First-principles data

Compound & Space group & Case & Theory & Remark & Result \\
\hline
Sr5CaSe6 & C2/m, no. 12 & (010)-oriented surface, terminated by Sr2Se2 over SrCaSe2, from the bulk band edges & r2SCAN+rVV10 & - & ionization potential 4.71 eV \\
Ag2Ga2SeS3 & C2, no. 5 & F substitutional on S, Wyckoff 4c, x = 0.25, y = 0.23, z = 0.29, in the chemical potential limit that most favors the defect & r2SCAN with HSE06 band edges & - & formation energy with Fermi level in mid gap 1.13 eV \\
SrIn2Se4 & Fddd, no. 70 & Mg substitutional on In, Wyck. 32h, x/a = 0.09, y/b = 0.0, z/c = 0.95, allowed chemical potentials that minimize the defect's E_f & r2SCAN+rVV10 with HSE06 band edges & further charges may be stable & formation energy with Fermi level in mid gap 0.37 eV \\
Cu2FeGeS4 & I-42m & (001) surface, ending in half a plane of Cu over 2 S & r2SCAN & - & outer atoms move out from slab middle (Cu) -1.05 Å \\
Zr(PO4)F & C2/c & N on O's site, site 8f at 0.16 0.01 0.41, in the growth that favours it most & r2SCAN with HSE06 band edges & - & formation energy with Fermi level at valence band top (charge +1) 0.80 eV; formation energy with Fermi level at valence band top (charge 0) 2.66 eV; formation energy with Fermi level at valence band top (charge -1) 5.45 eV \\
topaz-type Al2GeO4F2 & - & Ga substitutional on Ge & r2SCAN with HSE06 band edges & further charges may be stable & transition level above valence band (0/-1) 2.31 eV; transition level below conduction band (0/-1) 4.15 eV \\
Sr2YAlTe5 & Cmc21, no. 36 & Sr vacancy, site at 0 0.12 0, multiplicity 4, Wyckoff letter a & r2SCAN+rVV10 with HSE06 band edges & further charges may be stable & emission width at 300 K (electron capture at charge -1) 0.33 eV \\
alarsite (AlAsO4) & - & N substitutional on O, crystallographic site 6c, frac. coords. [0.12, 0.71, 0.79] & HSE06 & - & transition level above valence band (+1/0) 1.41 eV; transition level below conduction band (+1/0) 4.87 eV; transition level above valence band (0/-1) 3.67 eV; transition level below conduction band (0/-1) 2.61 eV \\
Sc3Se & Cmcm, no. 63 & (010)-oriented surface, terminated by Se over 2 Sc & r2SCAN & - & tensile surface stress averaged over directions 0.2 N/m \\
CuHg2AlTe4 & Pmn21, no. 31 & (110)-oriented surface, terminated by Al over Te, from the bulk band edges & r2SCAN+rVV10 & - & ionization potential 4.89 eV \\
SrB2S4 & R-3, no. 148 & (01-12)-oriented surface, terminated by S over SrB & r2SCAN & - & outer atoms move out from slab middle (S) 0.05 Å \\
UO2Cl2 & Pnma, no. 62 & F substitutional on O, crystallographic site 4c, frac. coords. [0.3, 0.25, 0.94] & r2SCAN with HSE06 band edges & further charges may be stable & emission width at 300 K (electron capture at charge +1) 0.50 eV \\
MgAl2Se4 & R-3m, no. 166 & Se vacancy, crystallographic site 6c, frac. coords. [0, 0, 0.3] & HSE06 & further charges may be stable & transition level above valence band (+2/+1) 0.78 eV; transition level below conduction band (+2/+1) 1.30 eV; transition level above valence band (+1/0) 0.78 eV; transition level below conduction band (+1/0) 1.30 eV \\
β-Ga2O3 & - & diffusion of interstitial Ti, +2 charge state & CCSD(T) embedded in RPA+ & In r2SCAN a form with the displaced host atom further from the guest, or the host further rearranged, lies up to 0.2 eV below the lowest compact form; In r2SCAN, at the highest saddle, a mostly filled level lies 0.21 eV above the host's conduction edge, so with that method's gap the defect may not hold this charge there; The program warned of excitonic_instability at the lowest form or on the highest hop, so an electronic state may not be the lowest; At the highest saddle the closed shell isn't the lowest electronic state; HSE06's gap at that k-point is only 0.41 eV in one structure, and the RPA is unsure at small gaps; HSE06's own value at that k-point differs by 0.38 eV from that with the cell's usual sampling, so the defect's levels disperse or its state differs; The program warned of excitonic_instability and gap_may_close; this method missed its lab check & migration barrier (along [0 0 1]) 1.49 eV \\
CaAl4O7 & C2/c & N on O's site, site 8f at 0.19 0.44 0.08 & r2SCAN with HSE06 band edges & - & emission width at 300 K (electron capture at charge 0) 0.84 eV \\
corundum Al2O3 & - & diffusion of interstitial Mo, +2 charge state, unpaired electrons: 2 & HSE06 & 1 of the search's elastic bands or relaxations gave no result, which could hide a lower path; this method missed its lab check & migration barrier (along [0 0 1]) 3.43 eV \\
cubic Y2O3 & Ia-3, no. 206 & F–vacancy defect pair (F(O)–V(Y)) & r2SCAN & the host may rearrange around F_O–v_Y(+2); the host may rearrange around v_Y(+1) & binding energy (positive if they attract) (F_O(+1) + v_Y(+1) → F_O–v_Y(+2)) 0.62 eV \\
weberite-type Ca2Sb2O7 & - & antisite Ca on the Sb sublattice, crystallographic site 4d, (x, y, z) = (0.25, 0.25, 0.75) & r2SCAN with HSE06 band edges & further charges may be stable & transition level above valence band (-2/-3) 1.97 eV; transition level below conduction band (-2/-3) 1.81 eV \\
Ag2BeGeS4 & I-4, no. 82 & Ge vacancy & HSE06 & further charges may be stable & transition level above valence band (+2/0) 0.97 eV; transition level below conduction band (+2/0) 1.69 eV; transition level above valence band (0/-2) 1.69 eV; transition level below conduction band (0/-2) 0.97 eV; transition level above valence band (-2/-4) 2.53 eV; transition level below conduction band (-2/-4) 0.13 eV \\
K2Zn(H2P2O7)2·2H2O & P-1, no. 2 & Zn self-interstitial & r2SCAN with HSE06 band edges & further charges may be stable & transition level above valence band (+2/+1) 3.52 eV; transition level below conduction band (+2/+1) 3.61 eV; transition level above valence band (+1/0) 4.07 eV; transition level below conduction band (+1/0) 3.07 eV \\
Ag(AsF6)F & Pnma & - & r2SCAN & - & energy above hull 0.0 meV/atom; cohesive energy 3.29 eV/atom; density 3.98 g/cm³ \\
Si2ON2 & Cmc21, no. 36 & B substitutional on N & r2SCAN with HSE06 band edges & further charges may be stable & transition level above valence band (+2/+1) 0.59 eV; transition level below conduction band (+2/+1) 6.01 eV; transition level above valence band (+1/0) 0.65 eV; transition level below conduction band (+1/0) 5.96 eV; transition level above valence band (0/-1) 3.15 eV; transition level below conduction band (0/-1) 3.46 eV \\
Mg2CdS3 & Fdd2, no. 43 & Ni substitutional on Mg, 8a site, fractional coordinates 0, 0, 0, growth limit where the defect forms most readily & r2SCAN with HSE06 band edges & further charges may be stable & formation energy with Fermi level at valence band top (charge +3) 0.53 eV; formation energy with Fermi level at valence band top (charge +2) 0.25 eV; formation energy with Fermi level at valence band top (charge +1) -0.31 eV; formation energy with Fermi level at valence band top (charge 0) 0.56 eV; formation energy with Fermi level at valence band top (charge -1) 3.56 eV; formation energy with Fermi level at valence band top (charge -2) 8.03 eV \\
Mg2C & Fm-3m & (331) surface, ending in Mg over C & r2SCAN & - & outer atoms move out from slab middle (Mg) -0.03 Å \\
AlPS4 & P-42c & (001) surface, ending in 2 S over AlP, from the bulk band edges & HSE06 & - & electron affinity 3.15 eV \\
double perovskite Ba2MgWO6 & Fm-3m, no. 225 & antisite Mg on the W sublattice & HSE06 & - & transition level above valence band (0/-1) 1.18 eV; transition level below conduction band (0/-1) 3.14 eV; transition level above valence band (-1/-3) 1.66 eV; transition level below conduction band (-1/-3) 2.66 eV; transition level above valence band (-3/-4) 2.12 eV; transition level below conduction band (-3/-4) 2.19 eV \\
Sr6IrN & C2/m & - & r2SCAN+rVV10 & - & exfoliation energy 46.2 meV/Å²; exfoliation energy 272 meV/atom; layer states at Fermi level 0.80 per eV per atom; layer work function 2.58 eV; layer thickness between outermost nuclei 3.64 Å \\
scheelite ZrGeO4 & - & (101)-oriented surface, terminated by ZrO over O, from the bulk band edges & r2SCAN & - & ionization potential 6.79 eV \\
10H-SiC & P3m1, no. 156 & vanadium substitutional on Si, 1c site (2/3, 1/3, 0.7), most favorable growth conditions for the defect & r2SCAN with HSE06 band edges & - & formation energy with Fermi level in mid gap 2.56 eV \\
monoclinic HfO2 & P21/c & Si on Hf's site next to Zr on Hf's site & r2SCAN & some electrons of Si_Hf–Zr_Hf(-2) may be the host's own & transition level above valence band (-1/-2) 4.30 eV \\
WSb2O6 & P-1 & Sb on W's site, site 2i at 0.27 0.77 -0.0 & DD-RSH-CAM & further charges may be stable & transition level above valence band (0/-1) 0.78 eV; transition level below conduction band (0/-1) 2.19 eV \\
Ba2PdGa10 & I4/mmm & (101) surface, ending in half a plane of Ba over Ga and Pd and, on the other side, ending in half a plane of Ba over Ga and Ga & r2SCAN & - & mean surface energy 0.83 J/m²; mean tensile surface stress averaged over directions 1.2 N/m \\